H2O adsorbed on a full inhibitor layer of acetylacetone (enol) (bound by Hacac → C5H7O2* + ½ H2; 3.4 per nm²) on bare (100) face of TiN (1.78 nm² supercell) was studied in transition-state theory on optB88-vdW//r2SCAN+rVV10 (remark: r2SCAN+rVV10 missed its lab check on layers' densities and losses), where its Arrhenius parameter E_a of molecular desorption at 250 °C equals 0.96 eV, its log10 k_des (k_des in s⁻¹) for desorption of the intact molecule at 150 °C equals 5.5, its log10 k_des (k_des in s⁻¹) for desorption of the intact molecule at 250 °C equals 7.7, its log10 k_des (k_des in s⁻¹) for desorption of the intact molecule at 350 °C equals 9.2 and its log10 k_des (k_des in s⁻¹) for desorption of the intact molecule at 450 °C equals 10.2.